{"formula": "gas-phase reaction InF2Cl → InFCl + F", "xc": "a collision-limit estimate on CCSD(T)//PBE0-D3(BJ)", "remark": "not checked against measurements", "log₁₀ of the upper-bound high-pressure-limit rate coefficient in s⁻¹ at 200 °C": -30.3, "log₁₀ of the upper-bound high-pressure-limit rate coefficient in s⁻¹ at 300 °C": -22.0, "log₁₀ of the upper-bound high-pressure-limit rate coefficient in s⁻¹ at 400 °C": -16.2}
{"formula": "gas-phase reaction TeCl(OH) → TeCl + OH", "xc": "a collision-limit estimate on ωB97M-V//PBE0-D3(BJ)", "remark": "not checked against measurements; spin-orbit coupling is treated only roughly", "log₁₀ of the upper-bound high-pressure-limit rate coefficient in s⁻¹ at 200 °C": -12.2, "log₁₀ of the upper-bound high-pressure-limit rate coefficient in s⁻¹ at 300 °C": -7.2, "log₁₀ of the upper-bound high-pressure-limit rate coefficient in s⁻¹ at 400 °C": -3.7}
{"formula": "the gas-phase reaction SePhCl → SeCl + Ph", "xc": "a collision-limit estimate on CCSD(T)//PBE0-D3(BJ)", "remark": "not checked against measurements", "log₁₀ of the upper-bound high-pressure-limit rate coefficient in s⁻¹ at 200 °C": -15.7, "log₁₀ of the upper-bound high-pressure-limit rate coefficient in s⁻¹ at 300 °C": -9.7, "log₁₀ of the upper-bound high-pressure-limit rate coefficient in s⁻¹ at 400 °C": -5.6}
{"formula": "the gas-phase reaction AuMe(PF3) → AuMe + PF3", "xc": "a collision-limit estimate on ωB97M(2)//PBE0-D3(BJ)", "remark": "not checked against measurements", "log₁₀ of the upper-bound high-pressure-limit rate coefficient in s⁻¹ at 200 °C": 1.7, "log₁₀ of the upper-bound high-pressure-limit rate coefficient in s⁻¹ at 300 °C": 4.5, "log₁₀ of the upper-bound high-pressure-limit rate coefficient in s⁻¹ at 400 °C": 6.5}
{"formula": "gas-phase reaction SeClBr → SeCl + Br", "xc": "a collision-limit estimate on CCSD(T)//PBE0-D3(BJ)", "remark": "not checked against measurements", "log₁₀ of the upper-bound high-pressure-limit rate coefficient in s⁻¹ at 200 °C": -6.0, "log₁₀ of the upper-bound high-pressure-limit rate coefficient in s⁻¹ at 300 °C": -2.3, "log₁₀ of the upper-bound high-pressure-limit rate coefficient in s⁻¹ at 400 °C": 0.3}
{"formula": "gas-phase reaction SiMe3(GeH3) → SiMe3 + GeH3", "xc": "a collision-limit estimate on r2SCAN-D4//PBE0-D3(BJ)", "remark": "not checked against measurements", "log₁₀ of the upper-bound high-pressure-limit rate coefficient in s⁻¹ at 200 °C": -14.2, "log₁₀ of the upper-bound high-pressure-limit rate coefficient in s⁻¹ at 300 °C": -8.6, "log₁₀ of the upper-bound high-pressure-limit rate coefficient in s⁻¹ at 400 °C": -4.6}
{"formula": "the gas-phase reaction LaCp2(NH2) → LaCp2 + NH2", "xc": "a collision-limit estimate on ωB97M-V//PBE0-D3(BJ)", "remark": "not checked against measurements", "log₁₀ of the upper-bound high-pressure-limit rate coefficient in s⁻¹ at 200 °C": -28.1, "log₁₀ of the upper-bound high-pressure-limit rate coefficient in s⁻¹ at 300 °C": -20.4, "log₁₀ of the upper-bound high-pressure-limit rate coefficient in s⁻¹ at 400 °C": -14.9}
{"formula": "the gas-phase reaction Ta(CF3)F4 → TaF4 + CF3", "xc": "a collision-limit estimate on r2SCAN-D4//PBE0-D3(BJ)", "remark": "not checked against measurements", "log₁₀ of the upper-bound high-pressure-limit rate coefficient in s⁻¹ at 200 °C": -8.5, "log₁₀ of the upper-bound high-pressure-limit rate coefficient in s⁻¹ at 300 °C": -3.7, "log₁₀ of the upper-bound high-pressure-limit rate coefficient in s⁻¹ at 400 °C": -0.4}